the loss of one H atom from adsorbed CH3CH2CH to the Ru(10-11) surface, leaving CH3CH2C* and H* was studied in RPBE//rev-vdW-DF2, where its activation barrier from the adsorbed reactant equals 0.26 eV. Within optB88-vdW//rev-vdW-DF2, BH2OH(ads) → BH2(ads) + OH(ads) on Mo(111) (remark: the same calculation in rev-vdW-DF2 missed its lab check) is found to have an activation barrier from the adsorbed reactant of 0.34 eV and an energy of the transition state relative to the gas-phase reactant of -1.41 eV. Within RPBE//rev-vdW-DF2, the reaction Cu(CF3C(O)CC(CF3)O)(hfac)* → Cu(hfac)* + CF3C(O)CC(CF3)O* on Al-terminated θ-CuAl2(001) (hfac: hexafluoroacetylacetonate) (remark: the saddle has no imaginary mode on a rigid slab; the surface itself rearranges; further bonds break past the saddle) is found to have an activation barrier from the adsorbed reactant of 0.33 eV. the decomposition of chemisorbed or physisorbed AlHI to surface-bound AlI and H on Al/Ir-terminated IrAl(110) was studied in r2SCAN+rVV10//rev-vdW-DF2 (remark: the same calculation in rev-vdW-DF2 missed its lab check; a bond is so stretched that an adsorbate may be little more than its pieces), where its activation barrier from the adsorbed reactant equals 0.14 eV. the formation of MoO(NH)Cl4* and H* from MoO(NH2)Cl4* on the Mo/N-terminated β-Mo2N(001) slab was studied in rev-vdW-DF2 (remark: this method missed its lab check), where its activation barrier from the adsorbed reactant equals 1.19 eV. RhCl(PF3)2(a) → Rh(PF3)2(a) + Cl(a) on the Rh(111) surface with a preadsorbed hydrogen density of 5.1 atoms/nm² (in-plane cell area 1.57 nm²) was studied in RPBE//rev-vdW-DF2 (remark: it may split as it lands; the top lies below the separated reactants or products), where its activation barrier from the adsorbed reactant equals -0.10 eV. Within r2SCAN+rVV10//rev-vdW-DF2, SiClCH2CHCH2(ads) → SiCH2CHCH2(ads) + Cl(ads) on Si-terminated RhSi(011) (MnP type, axes b < a < c) (remark: the same calculation in rev-vdW-DF2 missed its lab check) is found to have an activation barrier from the adsorbed reactant of 0.34 eV. Within RPBE//rev-vdW-DF2, the dissociation of cyclo[CH(SiI3)CHCHCHCH]* into cyclo[CH(SiI2)CHCHCHCH]* and I* on the Si-terminated (112) surface of tetragonal MoSi2 (remark: the barrier may be too low, as DFT didn't follow the whole path) is found to have an activation barrier from the adsorbed reactant of 0.53 eV and an energy of the transition state relative to the gas-phase reactant of -0.03 eV. Within r2SCAN+rVV10//rev-vdW-DF2, the elementary step *HI → *H + *I on the Ni/Si-terminated (111) surface of NiSi (remark: the same calculation in rev-vdW-DF2 missed its lab check; the saddle is mainly another motion than the bond's breaking) is found to have an activation barrier from the adsorbed reactant of 0.03 eV and an energy of the transition state relative to the gas-phase reactant of -0.38 eV. the reaction RuCl2(CO)3* → RuCl2(CO)2* + CO* on Al-terminated RuAl(100) was studied in RPBE//rev-vdW-DF2 (remark: it probably has a faster way to split), where its activation barrier from the adsorbed reactant equals 1.06 eV and its energy of the transition state relative to the gas-phase reactant equals -2.18 eV. Within optB88-vdW//rev-vdW-DF2, the reaction Al(CH3)2(Cp)* → Al(CH3)(Cp)* + CH3* on Al/Rh-terminated RhAl(110) (remark: the same calculation in rev-vdW-DF2 missed its lab check) is found to have an activation barrier from the adsorbed reactant of 0.19 eV and an energy of the transition state relative to the gas-phase reactant of -1.98 eV. CH2C(CH)O(ads) → CH2CO(ads) + CH(ads) on Ir(111) was studied in optB88-vdW//rev-vdW-DF2 (remark: the same calculation in rev-vdW-DF2 missed its lab check), where its activation barrier from the adsorbed reactant equals 0.47 eV. Within r2SCAN+rVV10//rev-vdW-DF2, the decomposition of chemisorbed or physisorbed HCHO to surface-bound CH2 and O on Al/Ni-terminated NiAl(110) (remark: the same calculation in rev-vdW-DF2 missed its lab check) is found to have an activation barrier from the adsorbed reactant of 0.65 eV and an energy of the transition state relative to the gas-phase reactant of -0.75 eV. the formation of TiHCl* and an adsorbed nitrogen atom from TiHNCl* on nitrogen/titanium-terminated TiN(100) was studied in r2SCAN+rVV10//rev-vdW-DF2 (remark: the same calculation in rev-vdW-DF2 missed its lab check), where its activation barrier from the adsorbed reactant equals 3.11 eV. Within r2SCAN+rVV10//rev-vdW-DF2, the decomposition of chemisorbed or physisorbed CCHCHCHC to surface-bound CCHCHCC and H on Al/Sc-terminated Al3Sc(111) (remark: the same calculation in rev-vdW-DF2 missed its lab check; a much lower path may exist) is found to have an activation barrier from the adsorbed reactant of 1.20 eV. Within rev-vdW-DF2, the fragmentation of adsorbed SiH3SiH2SiH2 into SiH2SiH2 and SiH3 adspecies on Si-terminated NbSi2(10-12) (remark: this method missed its lab check) is found to have an activation barrier from the adsorbed reactant of 0.23 eV. Within r2SCAN+rVV10//rev-vdW-DF2, MoH* → Mo* + H* on Si-terminated Mo5Si3(110) (remark: the same calculation in rev-vdW-DF2 missed its lab check; the saddle has no imaginary mode on a rigid slab; DFT didn't follow the whole path; the top lies below the separated reactants or products) is found to have an activation barrier from the adsorbed reactant of 0.01 eV. Within optB88-vdW//rev-vdW-DF2, CCN* dissociation into CN* and C* on the Al-terminated Al3Ta(110) surface (remark: the same calculation in rev-vdW-DF2 missed its lab check; the saddle has no imaginary mode on a rigid slab; the barrier may be too low, as DFT didn't follow the whole path) is found to have an activation barrier from the adsorbed reactant of 2.04 eV. the reaction SiH3I* → SiH2I* + H* on Si/Ti-terminated C54-TiSi2(131) (axes a < b < c) was studied in optB88-vdW//rev-vdW-DF2 (remark: the same calculation in rev-vdW-DF2 missed its lab check; it probably has a faster way to split), where its activation barrier from the adsorbed reactant equals 0.04 eV and its energy of the transition state relative to the gas-phase reactant equals -1.66 eV. the reaction cyclo[CH(SiH)CHCHCHCH]* → cyclo[CH(Si)CHCHCHCH]* + H* on Si-terminated IrSi(011) (axes b < a < c) was studied in r2SCAN+rVV10//rev-vdW-DF2 (remark: the same calculation in rev-vdW-DF2 missed its lab check), where its activation barrier from the adsorbed reactant equals 0.38 eV. Ta–ligand bond scission (Ta((CH3)3CNH2)(NH)* → Ta(NH)* + (CH3)3CNH2*) on the N termination of ε-TaN(10-11) was studied in optB88-vdW//rev-vdW-DF2 (remark: the same calculation in rev-vdW-DF2 missed its lab check; the barrier may be far too high, as the path may not begin at the reactant's lowest pose), where its activation barrier from the adsorbed reactant equals 1.43 eV. the surface reaction O2_ads → 2 O_ads at the Co/Si-terminated (110) surface of CoSi2 was studied in rev-vdW-DF2 (remark: this method missed its lab check; it probably has a faster way to split), where its activation barrier from the adsorbed reactant equals 0.03 eV and its energy of the transition state relative to the gas-phase reactant equals -3.04 eV. Within rev-vdW-DF2, the surface step AlH3(N(CH3)3)* → AlH2(N(CH3)3)* + H* on the Co(0001) surface (remark: this method missed its lab check; it probably has a faster way to split) is found to have an activation barrier from the adsorbed reactant of 0.04 eV and an energy of the transition state relative to the gas-phase reactant of -2.86 eV. the reaction Ti(cyclo[CCHCHCHCH])(Cp)* → Ti(Cp)* + cyclo[CCHCHCHCH]* on Si-terminated TiSi(210) (axes b < c < a) was studied in optB88-vdW//rev-vdW-DF2 (remark: the same calculation in rev-vdW-DF2 missed its lab check), where its activation barrier from the adsorbed reactant equals 0.37 eV.